DFT results

[r2SCAN] Ca5 O8 Y2 [C2/m, #12]: E_f = -3.38 eV atom⁻¹
[r2SCAN] Ac1 B4 C2 Th1 [R-3m, #166]: E_f = -0.50 eV atom⁻¹
[vdW-DF-cx] LaBi7S16 [Cm], no spin: E_f = -0.53 eV atom⁻¹
[r2SCAN] Na1 S3 Y2 [P-3m1, #164]: E_f = -2.18 eV atom⁻¹
[r2SCAN+rVV10] Sc2ZrTe4 [Cmmm]: E_f = -1.28 eV atom⁻¹
[r2SCAN] Li1 Na7 [Fm-3m, #225]: E_f = 0.02 eV atom⁻¹
[r2SCAN+rVV10] Cd1 F1 In3 O5 [I2_12_12_1, #24]: E_f = -1.90 eV atom⁻¹
[r2SCAN] Cr3 Ge1 In1 Ru2 [P4/nmm, #129]: E_f = 0.00 eV atom⁻¹
[r2SCAN] NaLi4CuAs2 [R3m]: E_f = -0.60 eV atom⁻¹
[r2SCAN+rVV10] Cd1 F1 P1 Sr1 [P4/nmm, #129]: E_f = -2.04 eV atom⁻¹
[r2SCAN] LaY2Hf6N9 [P-31m]: E_f = -1.88 eV atom⁻¹
[r2SCAN+rVV10] Ga2S3 [Cmc21]: E_f = -0.81 eV atom⁻¹; vs expt.: Ga2S3 (Cc): formation enthalpy = -122.8 kcal/mol, or -1.065 eV/atom (298 K)
[r2SCAN] Ge1 Sc5 Se5 [C2/m, #12]: E_f = -1.79 eV atom⁻¹
[r2SCAN+rVV10] Ga7 Se10 [I-4, #82]: E_f = -0.64 eV atom⁻¹
[r2SCAN] F12 Mg1 Ta2 [R-3, #148]: E_f = -3.58 eV atom⁻¹
[r2SCAN+rVV10] Ag1 Cu2 Te4 V1 [P-42m, #111]: E_f = -0.24 eV atom⁻¹
[r2SCAN] Cu1 Fe1 S4 Si1 [I-4, #82]: E_f = -0.58 eV atom⁻¹
[r2SCAN+rVV10] Sc4ZrN5 [Immm]: E_f = -2.25 eV atom⁻¹
[r2SCAN] Cu3 Ta5 [I4/mcm, #140]: E_f = 0.17 eV atom⁻¹
[r2SCAN+rVV10] Bi1 In1 Na2 S4 [P2/c, #13]: E_f = -1.00 eV atom⁻¹
[r2SCAN] B1 Hg1 In1 Ti1 [P-3m1, #164]: E_f = -0.43 eV atom⁻¹
[r2SCAN+rVV10] Au1 Ba2 O3 [Cmcm, #63]: E_f = -2.15 eV atom⁻¹
[r2SCAN+rVV10] Cd3 Ga1 Li4 [P-4m2, #115]: E_f = -0.28 eV atom⁻¹
[r2SCAN+rVV10] Al6 As4 S2 Se2 Zn1 [I-4m2, #119]: E_f = -0.81 eV atom⁻¹